Calculated properties

Calculations on the (100) surface of Co₂ZrSi₂ in I4/mmm, no. 139 (3.7 Å film) with PBEsol yield an electron work function of 4.71 eV.

With PBEsol, we obtain for a (11-20) slab of ScBC (about 7 Å thick) an electron work function of 3.55 eV.

Calculations on the (110) surface of B2 RuTi in Pm-3m (6.5 Å film) with revPBE yield an electron work function of 4.43 eV.

With PBE, we obtain for the (110) surface of Fe₂CoNi in P4/mmm, no. 123 (4.1 Å film) an electron work function of 4.75 eV.

In experiments on TiN (Fm-3m), the work function is 4.7 eV. Calculations on the (110) surface of TiN (titanium nitride) (8.9 Å film) with PBEsol yield an electron work function of 3.13 eV.

With LDA, we obtain for the (110) surface of BeCo₂Si in Fm-3m, no. 225 (3.8 Å film) an electron work function of 5.21 eV.

Calculations on a sheet of TaSTe in R3m (1 layer) with rVV10 (remark: doubtful) yield an electron work function of 4.95 eV.

Experimentally, Cr (Im-3m) has a work function of 4.6 eV (clean surface). Calculations on the (001) surface of Cr (chromium) in Im-3m, no. 229 (9.9 Å film) with PBEsol (remark: doubtful) yield an electron work function of 4.18 eV.